Computed values

Crystal, System, Method, Remark, Result
amorphous 63Nb2O5·37Ta2O5, -, r²SCAN+rVV10, a learned potential made the glass, harmonic vibrational heat capacity per unit mass at 500 K 0.464 kJ/(kg K); harmonic vibrational heat capacity per unit mass at 600 K 0.481 kJ/(kg K)
amorphous ZrO2, "Au on Zr's site, mean over sites", HSE, this method missed its lab check; a learned potential made the glass; only 3 of 6 sites gave a value, vertical CTL (-1 → 0) vs. VBM 0.26 eV; Ec − E_vert(-1→0) 4.95 eV
amorphous Sn77Zn13Mg10 oxide, -, r²SCAN, a learned potential made the glass, zero-frequency dielectric constant 14.233
amorphous 92.5SiO2·7.5B2O3, -, r²SCAN+rVV10, a learned potential made the glass, harmonic vibrational heat capacity per unit mass at 100 K 0.265 kJ/(kg K); harmonic vibrational heat capacity per unit mass at 150 K 0.414 kJ/(kg K); harmonic vibrational heat capacity per unit mass at 200 K 0.542 kJ/(kg K); harmonic vibrational heat capacity per unit mass at 250 K 0.651 kJ/(kg K); harmonic vibrational heat capacity per unit mass at 300 K 0.744 kJ/(kg K); harmonic vibrational heat capacity per unit mass at 400 K 0.890 kJ/(kg K)
amorphous 78.8SiO2·21.2B2O3, -, r²SCAN+rVV10, a learned potential made the glass; this method failed its lab check; its conductivities tend to be low, Allen–Feldman thermal conductivity κAF at T = 600 K 1.00 W/mK
a-Ga22Te21Se27S30, -, r²SCAN+rVV10, a learned potential made the glass; this method failed its lab check; its conductivities tend to be low, Allen–Feldman (AF) thermal conductivity at T = 300 K 0.160 W/mK; thermal diffusivity D at T = 300 K 0.117 mm²/s
amorphous Al70Hf13Si9La8 oxynitride with 7% N, -, r²SCAN+rVV10, a learned potential made the glass, mean Z*_Al 2.77 e; mean Z*_Hf 4.51 e; mean Z*_La 4.00 e; mean Z*_N -2.26 e; mean Z*_O -2.00 e; mean Z*_Si 3.16 e
amorphous Zr76La24 oxide, -, r²SCAN+rVV10, a learned potential made the glass, mean Z*_La 4.31 e; mean Z*_O -2.59 e; mean Z*_Zr 5.06 e